When LaZn5P (space group P4/mmm) is calculated with optB88-vdW, the volume is 21.1 Å³/atom.
When TaNbMoP3 (space group R3) is calculated with r2SCAN+SOC, the calculated band gap is 0.00 eV.
We ran DFT-r2SCAN on Ba2TlSbO6 (space group I4/m) (remark: doubtful) and found that its mean electronic relative permittivity is 5.284 and its long-wavelength refractive index (mean over directions) is 2.299.
We ran evGW0@r2SCAN on tI16-B2CO and found that its calculated band gap is 4.73 eV.
When SiGeO4 (space group Pnc2) is calculated with HSE06+BSE, the refractive index at 589 nm with excitons is 1.892.
When wurtzite ZnS (space group P63mc) (+2.25% uniaxial strain along [1-100]) is calculated with PBEsol+D3(BJ), the calculated band gap is 1.99 eV. When unstrained ZnS (2H, P63mc) is measured, the band gap is 3.91 eV (2 K, gap at Gamma).
We ran DFT-r2SCAN on Li2CdSiTe4 (space group I-42m) (remark: without LO-TO splitting) and found that its highest zone-center phonon is 376 cm-1.
We ran DFT-HSE06 on PbCd3SSe3 (space group Pmm2) and found that its calculated band gap is 1.57 eV.
When Cu3Ir4Si2 (space group P-3m1) is calculated with r2SCAN+SOC, the formation energy is -0.27 eV/atom.
We ran AM05 on Hf3ZrCN3 (space group Pmmm) and found that its density of states within about 0.2 eV of the Fermi level is 0.301 states/eV per atom.
We ran DFT-r2SCAN on AuCu2 (space group Immm) and found that its bulk modulus is 159 GPa.
We ran HISS on Ga2AlSb3 (space group F222) and found that its density of states within about 0.4 eV of the Fermi level is 0.295 states/eV per atom.